Simulation summary

With harmonic transition-state theory on optB88-vdW//rev-vdW-DF2, we obtain for the formation of AlI* and CH3CH(CH2)CH3* from Al(CH3CH(CH2)CH3)I* on the Al3Ta(110) surface terminated by aluminum (remark: the same calculation in rev-vdW-DF2 missed its lab check on barriers; the surface itself rearranges) a log10 of the backward rate constant in s⁻¹ (300 °C, per site at unit coverages) of 11.4.
Calculations on the reaction W((CH3)3CN)(N(CH3)2)* → W((CH3)3CN)* + N(CH3)2* on W(110) with harmonic transition-state theory on rev-vdW-DF2 (remark: this method missed its lab check on barriers; a bond is so stretched that an adsorbate may be little more than its pieces; a ligand is bound by another atom than usual) yield a log10 of the backward rate constant in s⁻¹ (300 °C, per site at unit coverages) of 4.2.
With harmonic transition-state theory on RPBE//rev-vdW-DF2, we obtain for the reaction TiF4* + Si* → TiF3* + SiF* on Si-terminated C49-TiSi2(021) (axes a < c < b) (remark: the surface itself rearranges; DFT didn't follow the whole path) a log10 of the backward rate constant in s⁻¹ (300 °C, per site at unit coverages) of 3.6.
Calculations on the surface reaction AlHBr2_ads → AlHBr_ads + Br_ads on single-crystal Mo(110) with harmonic transition-state theory on optB88-vdW//rev-vdW-DF2 (remark: the same calculation in rev-vdW-DF2 missed its lab check on barriers; a bond is so stretched that an adsorbate may be little more than its pieces; the saddle is mainly another motion than the bond's breaking) yield a log10 of the backward rate constant in s⁻¹ (300 °C, per site at unit coverages) of 6.7.